Simulation summary

monoclinic Y3Ag2Si4 (space group C2/m), germanium atom occupying a silicon lattice site (Ge_Si) (next to 2 Ag and 1 Si), 1 in 12 | r²SCAN+rVV10+SOC | density of states within about 0.4 eV of the Fermi level 0.339 states/eV per atom
monoclinic Sc2AlSi2 (space group C2/m), germanium atom occupying a silicon lattice site (Ge_Si), 1 in 12 | hybrid DFT (HSE06) | density of states within about 0.4 eV of the Fermi level 0.360 states/eV per atom
Fe3Pt (space group R-3m), Ag substituting for Pt, 1 in 8 | DFT-PBEsol | density of states within about 0.4 eV of the Fermi level 0.780 states/eV per atom | spin polarisation near the Fermi level -44.31 % | net spin moment of the cell 68.3 μB | largest spin moment on one atom 2.765 μB
Ca2AgCu4As3 (space group C222), Si substituting for As (4-fold site), 1 in 9 | DFT-PBEsol | density of states within about 0.4 eV of the Fermi level 0.316 states/eV per atom